DFT results

orthorhombic CsRb3Ni2Bi4 in Amm2, no. 38
functional: PET-OMat-S+D3(BJ) (machine-learned potential)
incompressibility: 17 GPa

orthorhombic Ba3Pd3GaSi2Ge6 in Fmm2, no. 42
functional: PET-OMAD-S (machine-learned potential)
incompressibility: 74 GPa

tetragonal YLu5Ru4Ni2 in I4/mmm, no. 139
functional: PET-OMat-S (machine-learned potential)
incompressibility: 111 GPa

orthorhombic V3Fe4Ga in Pmmm, no. 47
functional: PBEsol
incompressibility: 242 GPa

monoclinic Zr6C2N3O in C2/m, no. 12
functional: r2SCAN
incompressibility: 237 GPa

trigonal TaMoAs2 in P-3m1, no. 164
functional: PBEsol
incompressibility: 193 GPa

monoclinic ScIn2AlGaN5 in Cm, no. 8
functional: r2SCAN
incompressibility: 162 GPa

TaNiSi in Pnma
functional: r2SCAN
incompressibility: 238 GPa

monoclinic K2LiBP2 in C2/m, no. 12
functional: r2SCAN
incompressibility: 24 GPa

monoclinic Ta3NbAs2P2 in Cm, no. 8
functional: PET-MAD-S 1.6 (machine-learned potential)
incompressibility: 167 GPa

tetragonal CoPt5 in P4/mmm, no. 123
functional: PBEsol
incompressibility: 275 GPa

rhombohedral Ti3V3Pt2 in R32, no. 155
functional: r2SCAN
incompressibility: 202 GPa

rhombohedral LaYO3 in R-3, no. 148
functional: r2SCAN
incompressibility: 126 GPa

rock-salt ScS in Fm-3m
functional: r2SCAN
incompressibility: 106 GPa

rhombohedral CoAg3Al3 in R3m, no. 160
functional: EAM (force field)
incompressibility: 110 GPa

monoclinic Y2Au2Zn2Hg in C2/m, no. 12
functional: PET-MAD-S 1.6 (machine-learned potential)
incompressibility: 87 GPa

monoclinic Li2B2SeS3 in C2, no. 5
functional: PBEsol
incompressibility: 68 GPa

orthorhombic ordered Hf1.5Zr0.5Co in Pmc2_1, no. 26
functional: PET-OMat-S (machine-learned potential)
incompressibility: 127 GPa

tetragonal TiNb2Ge2 in P4/mbm, no. 127
functional: PET-MAD-S 1.6 (machine-learned potential)
incompressibility: 146 GPa

cubic SrLaAgIn in F-43m, no. 216
functional: PBEsol
incompressibility: 44 GPa

tetragonal Cs2ZnCdAs2 in P-4m2, no. 115
functional: PET-OMAD-S (machine-learned potential)
incompressibility: 21 GPa

monoclinic Mg2CdHgSe4 in Cm, no. 8
functional: PBEsol
incompressibility: 49 GPa

hexagonal YAlCO in P6_3mc, no. 186
functional: MACE-MPA-0 (machine-learned potential)
incompressibility: 160 GPa

hexagonal Nb2Mn3Ge in P6_3/mmc, no. 194
functional: MACE-MPA-0 (machine-learned potential)
incompressibility: 163 GPa